Simulation summary

r2SCAN+rVV10 gives the band of the symmetric Si-O stretch of O bonded to two Si (mixed with the motion of the slab's own bonds; one mode per cell) at the reacting site after the step O-H* + SiPh(OMe)3 → O-SiPh(OMe)2* + MeOH on alpha-cristobalite SiO2 (101) surface carrying 4.9 × 10¹⁴ single silanols/cm² (1.6 nm² supercell) (remark: the product may have lower forms) an average length of the stretching bonds of 1.613 Å and a Cartesian force constant of the bonded pair projected onto the bond axis of 26.7 eV/Å².